B3LYP gives an iridium-for-germanium substitution (site 1 of 2) in orthorhombic GeS2 in Fdd2 (doped with 8.33% iridium) a calculated widest DOS gap near the Fermi level E_F of 1.829 eV, a calculated energy gap between occupied and unoccupied states of 1.829 eV, a total magnetic moment per cell of 1 μB and a maximum local spin moment of 0.448 μB. As measured, undoped GeS2 (amorphous) has an optical gap of 3.07 eV (298 K, Tauc gap).
PBEsol predicts that Co substituting for Bi in tetragonal scheelite BiVO4 in I41/a (1 in 4) has a total magnetic moment per cell of 4 μB and a maximum local spin moment of 2.714 μB.
PBEsol gives the (10-10) hexagonal LaNi2Ga surface in P63/mmc (thickness t = 3.6 Å) a surface energy γ of 1.6 J/m².
GAM predicts that Nb substituting for Sn in Cu2ZnSnS4 in Pmn21 (1 in 4) has a total magnetic moment per cell of 1.003 μB and a maximum local spin moment of 0.774 μB.
LDA predicts that hexagonal Ag4Zn3 in P6/mmm has an average DOS within approximately ±0.4 eV of the Fermi level of 0.324 states/eV per atom.
r²SCAN+SOC gives monoclinic Zr2Ta4C5Si in Pm an average DOS within approximately ±0.4 eV of the Fermi level of 0.292 states/eV per atom.
r2SCAN predicts that the (110) monoclinic FeCo2Pt5Ni2 surface in P2/m (thickness t = 9.2 Å) has a surface energy γ of 2.2 J/m².
rMS-RPBEl predicts that a neutral yttrium vacancy defect in rhombohedral Mg2YPd4Sn in R-3m (calculated in a cell of 32 atoms) has an average DOS within approximately ±0.4 eV of the Fermi level of 0.376 states/eV per atom.
PBEsol gives As substituting for Ge in Co4Ga3Ge in R3 (1 in 4) (remark: doubtful: two programs disagree under PBEsol) a total magnetic moment per cell of 8.534 μB.
r2SCAN gives an iron-for-zinc substitution (site 1 of 8) in trigonal ZnS in P3m1 (1 out of 24) an a of 3.808 Å, a length of lattice vector c of 24.94 Å, a mean dopant-site bond length (CN = 4) of 2.328 Å and a lattice volume change on a per-atom basis of 0.033 %.
HSE06 predicts that hexagonal Ca2Cu3Al in P63/mmc has an average DOS within approximately ±0.4 eV of the Fermi level of 0.375 states/eV per atom.
PBEsol predicts that the (100) tetragonal BaPd2SnSb surface in P4/nmm (thickness t = 4.7 Å) has an average DOS within approximately ±0.2 eV of the Fermi level of 0.750 states/eV per atom.
r²SCAN+rVV10 gives neutral antisite nitrogen on the carbon sublattice in orthorhombic NaHCN2 in Pbcm (relative to the pure elements, supercell of 40 atoms) an E_form of 2.4 eV.
r2SCAN predicts that the (110) cubic ScIrCoSn surface in F-43m (thickness t = 6.7 Å) has a calculated E_g of 0.0 eV.
r²SCAN+rVV10 predicts that orthorhombic VWIrRh5 in Amm2 has an average DOS within approximately ±0.4 eV of the Fermi level of 0.644 states/eV per atom.
r2SCAN gives the (010) surface of SrSnS2 in P21/m (6.2 Å film) an ionization potential (IP) of 4.5 eV.
HSE06 predicts that a 2D form of trigonal Mg2MnI6 in P-31m (1L nanosheet) (remark: doubtful: it includes the strain energy of another functional's geometry) has a formation energy of -1.2 eV/atom.
vdW-DF-cx predicts that the neutral nickel self-interstitial in monoclinic NiNb2S6 in C2/m (calculated in a cell of 27 atoms) has an average DOS within approximately ±0.4 eV of the Fermi level of 0.287 states/eV per atom, a spin polarization P close to the Fermi level of -8.60 %, a total magnetic moment per cell of 0.824 μB and a maximum local spin moment of 0.623 μB.
rev-vdW-DF2 predicts that a neutral niobium vacancy defect in hexagonal NbMoSe2Te2 in P-6m2 (calculated in a cell of 24 atoms) has an average DOS within approximately ±0.4 eV of the Fermi level of 0.526 states/eV per atom.
r2SCAN gives a (110) film of CrRuIrGa (about 10 Å thick) (remark: not the ground state) a net magnetic moment μ of 0.6 μB per atom.
HISS gives the (110) monoclinic Pd4AuSn surface in C2/m (thickness t = 14.2 Å) a calculated E_g of 0.0 eV.
HSE06 predicts that the (10-10) trigonal Ga3N2P surface in P31m (thickness t = 5.1 Å) has an ionization potential (IP) of 6.2 eV.
mBEEF gives monoclinic TiPt2Zn2 in C2/m (remark: doubtful: it includes the strain energy of another functional's geometry) a formation energy of -0.7 eV/atom.
HSE12s predicts that trigonal ScTiIr in P31m has an average DOS within approximately ±0.4 eV of the Fermi level of 0.781 states/eV per atom.